RPBE//rev-vdW-DF2 predicts that the loss of one H atom from adsorbed AlHF to the Ru(0001) surface, leaving AlF* and H* has an activation barrier from the adsorbed reactant of 0.05 eV. rev-vdW-DF2 predicts that NH2* decomposition into NH* and H* on molybdenum (110) precovered with 7.1 NH nm⁻² (in-plane cell area 1.12 nm²) (remark: this method missed its lab check on clean surfaces' barriers; the layer has a lower arrangement that the search missed; the barrier may be too high, as the path starts above the reactants' lowest state; the layer rearranges into a lower form than its reference; the search may have missed a lower arrangement of the layer) has an activation barrier from the adsorbed reactant of 0.60 eV and an energy of the transition state less that on the clean surface, both relative to the gas of 0.31 eV.